DFT results

compound & functional & remark & interfacial work of separation [J m-2] \\
\hline
cubic SrPd₂(100)/cubic Si(100) stack & r²SCAN+rVV10 & this method failed a lab check: work of separation & 2.75 \\